Calculated properties

Formula & Symmetry & System & Theory & Work function [eV] \\
\hline
U2PtC2 & I4/mmm & (110) surface, 7.4 Å film & DFT (LDA) & 3.23 \\
HfPd$_{2}$Cu & - & (100) slab, about 8 Å thick ({110} on the underlying tetragonal axes), with Ni for the outermost Cu & DFT-PBEsol & 4.38 \\